Simulation summary

diamond cubic Si in Fd-3m, cubic, Fe_i–Al_Si complex, charge 0, spin 3/2, about Cs symmetry, nucleus: Si with 4 Si at 2.36 to 2.42 Å and 1 Fe at 2.72 Å, 2.72 Å from the atom with the most spin, mean of 2 alike by HSE06 (remark: the isotropic part lacks core polarization) => smallest-magnitude principal value of the ²⁹Si hyperfine tensor -5.75 MHz, intermediate-magnitude principal value of the ²⁹Si hyperfine tensor -6.55 MHz, ²⁹Si principal hyperfine coupling constant of largest magnitude -9.18 MHz